Calculated properties

| Compound | Symmetry | System | Theory | Remark | ΔE vs. the undeformed cell [meV atom⁻¹] |
|---|---|---|---|---|---|
| ScInGaAlO$_{6}$ | R3 | -3% equibiaxial strain in (0001) | PBEsol | doubtful | 25.72 |